DFT results

Task: estimate the DFT-LDA result for wurtzite AlN doped with 25% B on the cation sites (stress-free, one quasi-random Al36B12N48 cell, single domain) (remark: not checked against measurements).
Answer: piezoelectric constant e33 1.16 C/m², piezoelectric constant e31 -0.93 C/m², piezoelectric constant e15 -0.25 C/m² and piezoelectric constant e31,f of a clamped film -1.29 C/m²

Q: What does DFT (PBEsol) give for wurtzite ZnO with Be on 8.33% of the cation sites ((0001) film at -3% biaxial strain, one quasi-random Zn44Be4O48 cell, single domain) (remark: not checked against measurements)?
A: The piezoelectric constant e33 is 0.88 C/m², the piezoelectric constant e31 is -0.85 C/m², the piezoelectric constant e15 is -0.61 C/m² and the piezoelectric constant e31,f of a clamped film is -1.24 C/m².

Task: estimate the DFT (PBEsol) result for polar orthorhombic (Pca21) HfO2 with Ti on 6.25% of the cation sites ((001) film at -3% biaxial strain, one quasi-random Hf30Ti2O64 cell, single domain, axis 1 the long one and 3 along the polarization as counted from fluorite) (remark: not checked against measurements).
Answer: piezoelectric constant e33 -0.30 C/m², piezoelectric constant e31 -0.77 C/m², piezoelectric constant e32 -1.64 C/m², piezoelectric constant e15 0.01 C/m² and piezoelectric constant e24 0.95 C/m²

Task: estimate the DFT-LDA result for polar orthorhombic (Pca21) ZrO2 with Ba on 3.12% of the cation sites and compensating vacancies on 1.56% of the O sites ((111) film at +3% biaxial strain, one quasi-random Zr31BaO63 cell, single domain, axis 1 the long one and 3 along the polarization as counted from fluorite) (remark: not checked against measurements).
Answer: piezoelectric constant e33 -1.67 C/m², piezoelectric constant e31 -1.90 C/m², piezoelectric constant e32 -2.25 C/m², piezoelectric constant e15 -0.35 C/m² and piezoelectric constant e24 0.78 C/m²

Q: What does DFT (PBEsol) give for polar orthorhombic (Pca21) ZrO2 with Ca on 3.12% of the cation sites and compensating vacancies on 1.56% of the O sites ((111) film at -3% biaxial strain, one quasi-random Zr31CaO63 cell, single domain, axis 1 the long one and 3 along the polarization as counted from fluorite) (remark: not checked against measurements)?
A: The piezoelectric constant e33 is -2.71 C/m², the piezoelectric constant e31 is -0.65 C/m², the piezoelectric constant e32 is -2.40 C/m², the piezoelectric constant e15 is -0.06 C/m² and the piezoelectric constant e24 is 0.83 C/m².

Q: What does DFT (PBEsol) give for Ti-alloyed polar Pca2₁ HfO2 with Ti on 18.8% of cation sites (stress-free, one quasi-random Hf26Ti6O64 cell, single domain, axis 1 the long one and 3 along the polarization as counted from fluorite) (remark: not checked against measurements; functionals disagree widely)?
A: The piezoelectric constant e33 is -1.86 C/m².

Q: What does DFT-LDA give for polar orthorhombic (Pca21) HfO2 with Sc on 12.5% of the cation sites and compensating vacancies on 3.12% of the O sites (stress-free, one quasi-random Hf28Sc4O62 cell, single domain, axis 1 the long one and 3 along the polarization as counted from fluorite) (remark: not checked against measurements)?
A: The piezoelectric constant e33 is -1.00 C/m², the piezoelectric constant e31 is -0.55 C/m², the piezoelectric constant e32 is -0.95 C/m², the piezoelectric constant e15 is 0.00 C/m² and the piezoelectric constant e24 is 0.66 C/m².

Task: estimate the DFT (PBEsol) result for polar orthorhombic (Pca21) Hf0.5Zr0.5O2 with Si on 6.25% of the cation sites ((111) film at -2% biaxial strain, one quasi-random Hf15Zr15Si2O64 cell, single domain, axis 1 the long one and 3 along the polarization as counted from fluorite) (remark: not checked against measurements).
Answer: piezoelectric constant e33 -2.28 C/m², piezoelectric constant e31 -1.83 C/m², piezoelectric constant e32 -2.01 C/m², piezoelectric constant e15 -0.31 C/m² and piezoelectric constant e24 1.06 C/m²

Q: What does DFT (PBEsol) give for polar orthorhombic (Pca21) Hf0.5Zr0.5O2 with Ba on 3.12% of the cation sites and compensating vacancies on 1.56% of the O sites ((111) film at -3% biaxial strain, one quasi-random Zr16Hf15BaO63 cell, single domain, axis 1 the long one and 3 along the polarization as counted from fluorite) (remark: not checked against measurements)?
A: The piezoelectric constant e33 is -2.56 C/m², the piezoelectric constant e31 is -1.20 C/m², the piezoelectric constant e32 is -2.23 C/m², the piezoelectric constant e15 is -0.13 C/m² and the piezoelectric constant e24 is 0.76 C/m².

Q: What does r2SCAN meta-GGA give for polar o-ZrO2 (Pca2_1) with a cation sublattice that is 6.25% Mo and 3.12% vacant, the vacancies compensating the Mo (stress-free, one quasi-random Zr29Mo2O64 cell, single domain, axis 1 the long one and 3 along the polarization as counted from fluorite) (remark: not checked against measurements)?
A: The piezoelectric constant e33 is -1.92 C/m², the piezoelectric constant e31 is -3.21 C/m², the piezoelectric constant e32 is -2.62 C/m², the piezoelectric constant e15 is -0.46 C/m² and the piezoelectric constant e24 is 0.51 C/m².

Task: estimate the HSE06 hybrid DFT result for wurtzite AlN with Mg on 25% of the cation sites and Hf on 25% of the cation sites, with the dopants confined to every second basal plane (stress-free, Al24Mg12Hf12N48 cell, single domain) (remark: not checked against measurements).
Answer: piezoelectric constant e33 2.11 C/m², piezoelectric constant e31 -0.55 C/m², piezoelectric constant e15 -0.33 C/m² and piezoelectric constant e31,f of a clamped film -1.86 C/m²

Task: estimate the HSE06 hybrid DFT result for wurtzite GaN:Mg (6.25% of cation sites) with compensating N vacancies (2.08% of N sites) (stress-free, one quasi-random Ga45Mg3N47 cell, single domain) (remark: not checked against measurements).
Answer: piezoelectric constant e33 0.84 C/m², piezoelectric constant e31 -0.45 C/m², piezoelectric constant e15 -0.30 C/m² and piezoelectric constant e31,f of a clamped film -0.66 C/m²

Q: What does r2SCAN+rVV10 give for wurtzite AlN with B on 16.7% of the cation sites ((0001) film at 0% biaxial strain, one quasi-random Al40B8N48 cell, single domain) (remark: not checked against measurements)?
A: The piezoelectric constant e33 is 1.18 C/m², the piezoelectric constant e31 is -0.46 C/m², the piezoelectric constant e15 is -0.13 C/m² and the piezoelectric constant e31,f of a clamped film is -0.81 C/m².

Task: estimate the r2SCAN+rVV10 result for polar orthorhombic (Pca21) Hf0.5Zr0.5O2 with Gd on 12.5% of the cation sites and compensating vacancies on 3.12% of the O sites ((001) film at 0% biaxial strain, one quasi-random Hf14Zr14Gd4O62 cell, single domain, axis 1 the long one and 3 along the polarization as counted from fluorite) (remark: not checked against measurements).
Answer: piezoelectric constant e33 -0.87 C/m², piezoelectric constant e31 -0.22 C/m², piezoelectric constant e32 -1.16 C/m², piezoelectric constant e15 0.20 C/m² and piezoelectric constant e24 0.69 C/m²

Task: estimate the HSE06 hybrid DFT result for magnesium- and titanium-codoped wurtzite GaN, with 8.33% and 8.33% of cation sites occupied, respectively (stress-free, one quasi-random Ga40Mg4Ti4N48 cell, single domain) (remark: not checked against measurements).
Answer: piezoelectric constant e33 0.94 C/m², piezoelectric constant e31 -0.40 C/m², piezoelectric constant e15 -0.24 C/m² and piezoelectric constant e31,f of a clamped film -0.68 C/m²

Q: What does DFT-LDA give for wurtzite GaN with Be on 8.33% of the cation sites and Si on 8.33% of the cation sites (stress-free, one quasi-random Ga40Be4Si4N48 cell, single domain) (remark: not checked against measurements)?
A: The piezoelectric constant e33 is 0.71 C/m², the piezoelectric constant e31 is -0.45 C/m², the piezoelectric constant e15 is -0.28 C/m² and the piezoelectric constant e31,f of a clamped film is -0.62 C/m².